DFT results

[DFT-PBEsol] tetragonal Li2CuAgS2 (P-4m2): maximum phonon frequency at Γ (simulation cell) = 428.1 1/cm, mixing enthalpy with respect to P42/mmc LiCuS and P42/mmc LiAgS = 5.21 meV/atom
[DFT-PBEsol] Al6SbAs5 (P31m): average ε∞ = 10.05
[DFT-PBEsol] tetragonal MnAu2 (I4/mmm): volume = 16 Å3/atom
[MS2] Re3Ni, (0001) film, about 9 Å thick, with Pt for the outermost Ni: work function Φ = 5.5 eV
[DFT-PBE] γ-molybdenum monocarbide (P-6m2), (11-20) facet, 7.3 Å film: specific surface energy = 3.3 J m⁻²
[DFT-r2SCAN] rock-salt GeC (Fm-3m), (001) surface, 15.2 Å film: density of electronic states g(E) within roughly 0.2 eV on either side of the Fermi level = 0.378 states/eV per atom
[TPSS] orthorhombic barium nickel tetrafluoride (BaNiF4) (Cmc2_1): total magnetic moment per atom = 0.3 μ_B/atom
[DFT-PBEsol] tetragonal Mg2AgSn2 (I4_1/amd): volume = 23 Å3/atom
[SevenNet-0 (machine-learned potential)] orthorhombic CoNi2Al2 (Imm2), (010) facet, 7.0 Å film: specific surface energy = 2.0 J m⁻²
[DFT-PBEsol] tetragonal SrCaPBr (P4/mmm), (110) facet, 9.2 Å film: ionization potential = 3.3 eV
[rSCAN] monoclinic Cu2WS2Se2 (P2), atomically thin sheet, 2 layers: ionization potential = 5.7 eV
[DFT-PBE] orthorhombic ZrGeTe4 (Cmc2_1), (110) facet, 3.8 Å film: mean NN distance = 2.706 Å, film thickness (nucleus to nucleus) = 4.489 Å, shortest interatomic distance = 2.625 Å
[DFT-PBE] cubic KSF, (110) facet, 8.8 Å film: electron affinity χ = 1.7 eV
[BLYP] MgCuAl2 (Cmcm), (001) surface, 10.6 Å film: density of electronic states g(E) within roughly 0.2 eV on either side of the Fermi level = 0.466 states/eV per atom
[DFT-r2SCAN] TaNbN2 (P-6m2): density of electronic states g(E) within roughly 0.4 eV on either side of the Fermi level = 0.070 states/eV per atom
[DFT (LDA)] hexagonal indium(II) sulfide (InS) (P6_3/mmc), atomically thin sheet, 4 layers: electron affinity χ = 5.1 eV
[DFT-PBE] trigonal Ge3C (P3m1): a-axis length = 3.642 Å, lattice constant c = 6.184 Å, theoretical density = 5.376 g/cm³, mean NN distance = 2.151 Å, shortest interatomic distance = 2.027 Å
[DFT (LDA)] LiAl (I41/amd), under -0.75% of biaxial strain in the (001) plane (remark: doubtful: the k-mesh, or the interpolation on it, may be too coarse): density of electronic states g(E) within roughly 0.4 eV on either side of the Fermi level = 0.162 states/eV per atom
[r²SCAN+D3(BJ)-ATM] monoclinic Ti3F6Br4Cl2 (C2/m) (remark: doubtful: the cell and its end members may not have kept one structure): mixing enthalpy with respect to Cmmm TiF2Cl2 and Cmmm TiF2Br2 = 0.047 meV/atom
[RPBE] reidite (ZrSiO4) (I41/a), (001) surface, 5.3 Å film: electron affinity χ = 3.3 eV
[PBE+D3(BJ)] monoclinic HfPtS4 (P2/m), atomically thin sheet, 2 layers (remark: doubtful: the cells may differ in a second way, such as a distortion that only some of them made, so their differences needn't come from the stated change): ionization potential = 6.1 eV
[DFT (LDA)] orthorhombic Hf3ZrC2N2 (Pmm2), substitutional O impurity at the N site (next to 6 Hf), 25% O: density of electronic states g(E) within roughly 0.4 eV on either side of the Fermi level = 0.224 states/eV per atom
[DFT-PBE] Ru3Cu (P-6m2): density of electronic states g(E) within roughly 0.4 eV on either side of the Fermi level = 0.795 states/eV per atom
[DFT-PBE] tetragonal TiNbC2 (P4/mmm), (110) facet, 8.8 Å film (remark: doubtful: it includes the strain energy of another functional's geometry): specific surface energy = 1.4 J m⁻²